First-principles data

1. tmm adsorbed on Ru(10-15), tmm: trimethylenemethane: RPBE//rev-vdW-DF2 (remark: the same calculation in rev-vdW-DF2 missed its lab check) formation energy relative to CH4(g) and H2(g) 3.45 eV
2. single Cl-for-O substitution in a low-density model of amorphous InGaZnO4 at 5.53 g/cm³, at an O site originally bonded to Zn at 2.07 Å, In at 2.09 Å, In at 2.15 Å, Zn at 2.17 Å, Fermi level at the conduction band minimum, against ½Cl2 and ½O2: HSE06 (relaxed in HSE06) (remark: a learned potential made the glass; not checked against measurements; one site in one model) formation energy in charge state +1 1.74 eV, formation energy in charge state -1 2.47 eV
3. cyclo-CCCH(O)CHCHCH adsorbed on Mo(321): rev-vdW-DF2 (remark: this method missed its lab check) formation energy relative to H2O(g), CH4(g) and H2(g) 4.21 eV